Simulation summary

With HSE06, we obtain for Sc2Se3 (Fddd) a calculated lowest direct bandgap of 1.47 eV, a calculated band-gap energy (incl. SOC) of 1.30 eV and a calculated E$_{g}$^dir (with SOC) of 1.31 eV. Measurements on it find a band gap of 2.13 eV.

With r2SCAN+rVV10, we obtain for Ba$_{2}$Sb$_{2}$O$_{2}$Se$_{3}$ (C2/m) a shear elastic modulus of 23.8 GPa, an elastic modulus of 59.8 GPa, a Poisson's ratio of 0.26, a calculated density of 5.66 g cm⁻³, a K of 38.7 GPa and an elastic anisotropy (universal index) of 0.62.

Calculations on KH (Fm-3m) with r2SCAN yield a conduction-band density-of-states effective mass of 1.4 m_e, an effective density of states in the conduction band at 300 K of 4.3e+19 cm⁻³, an energy separation between the two lowest conduction bands of 3.53 eV, a hole effective mass of 1.7 m_e, a hole DOS effective mass of 8.2 m_e and a N$_{V}$ (300 K) of 5.8e+20 cm⁻³.

Calculations on Ba$_{3}$Ge$_{2}$Sb$_{2}$ (Immm) with r2SCAN+rVV10 yield an E$_{f}$ of -0.8 eV/atom.

With r2SCAN+U, we obtain for Bi2NiCrO6 (P21/c) a mean atoms-in-molecules (AIM) basin volume for Bi of 15.8 Å3, a mean atoms-in-molecules (AIM) basin volume for Ni of 8.5 Å3, a mean atoms-in-molecules (AIM) basin volume for Cr of 7.1 Å3 and a mean atoms-in-molecules (AIM) basin volume for O of 11.5 Å3.

Calculations on CsPd(SO4)2 (C2/m) with r2SCAN yield a conduction-band density-of-states effective mass of 4.4 m_e, an effective density of states in the conduction band at 300 K of 2.3e+20 cm⁻³, an energy offset of the next same-spin conduction band of 0.46 eV, a hole effective mass of 9.5 m_e, a hole DOS effective mass of 8.6 m_e and a N$_{V}$ (300 K) of 6.3e+20 cm⁻³.

Calculations on C$_{8}$H$_{11}$ClN$_{4}$S (P-1) with r2SCAN+rVV10 yield a mean atoms-in-molecules (AIM) basin volume for C of 8.4 Å3, a mean atoms-in-molecules (AIM) basin volume for H of 6.2 Å3, a mean atoms-in-molecules (AIM) basin volume for N of 14.2 Å3, a mean atoms-in-molecules (AIM) basin volume for S of 25.5 Å3 and a mean atoms-in-molecules (AIM) basin volume for Cl of 29.4 Å3.

With r2SCAN, we obtain for HfNb$_{3}$C$_{4}$ (Pm-3m) a partial DOS of Hf 5d states at E$_{F}$ per eV and Hf atom of 0.22, a partial DOS of Nb 4d states at E$_{F}$ per eV and Nb atom of 0.52 and a partial DOS of C 2p states at E$_{F}$ per eV and C atom of 0.16.